First-principles data

When a neutral P-on-Ni antisite in UNi$_{2}$P$_{2}$ in I4/mmm (supercell of 25 atoms) is calculated with HISS, the density of states within about 0.4 eV of the Fermi level is 0.357 states/eV per atom, the spin polarisation near the Fermi level is -5.50 %, the net spin moment of the cell is 12.11 μB and the largest spin moment on one atom is 1.967 μB.